Calculated properties

Q: What does optB88-vdW//rev-vdW-DF2 give for the CH adlayer on the Si-terminated TaSi2(10-12) surface (1.53 nm² cell) (remark: not checked against measurements)?
A: The mean formation energy per adsorbate at 0.7 per nm², against CH4(g) and H2(g) is 0.69 eV, the mean formation energy per adsorbate at 2.0 per nm², against CH4(g) and H2(g) is 0.69 eV, the mean formation energy per adsorbate at 3.9 per nm², against CH4(g) and H2(g) is 0.83 eV and the mean formation energy per adsorbate at 5.9 per nm², against CH4(g) and H2(g) is 0.98 eV.

Task: estimate the harmonic transition-state theory on rev-vdW-DF2 result for the reaction CH2C(O)CHCCHC* + O* → CHC(O)CHCCHC* + OH* on Ru(0001) (remark: this method missed its lab check on barriers).
Answer: base-10 logarithm of the per-site forward rate constant in s⁻¹ at 200 °C and unit coverages -5.9, base-10 logarithm of the per-site forward rate constant in s⁻¹ at 300 °C and unit coverages -2.5, base-10 logarithm of the per-site forward rate constant in s⁻¹ at 400 °C and unit coverages -0.2 and log10(k_rev/s⁻¹) at 300 °C, per site at unit coverages 5.3

Q: What does r²SCAN+rVV10 give for AlMe2Cl adsorbed on β-Si3N4(0001) with 6.0 NH2 and 6.0 NH per nm² (coverage 0.67 per nm², intact)?
A: The minimum Al-N distance between adsorbate Al and surface N is 1.99 Å, the length of the shortest N-H···Cl H-bond, measured from the surface H atom to the acceptor is 2.42 Å, the largest adsorption-induced change in Al-Cl bond length is 0.082 Å and the largest adsorption-induced change in Al-C bond length is 0.030 Å.

Task: estimate the PBE0-D3(BJ) on r²SCAN+rVV10 geometries result for the reaction Si-O + H2O → Si-OH + H-O of one molecule with one Si-O bond in SiO2 in a low-density amorphous state (mean over 3 typical bonds) (remark: the same calculation in r2SCAN+rVV10 missed its lab check on reaction energies; the glass is a bond-switching model).
Answer: ΔE_rxn (vs. free molecule + empty glass, negative = favourable) 0.41 eV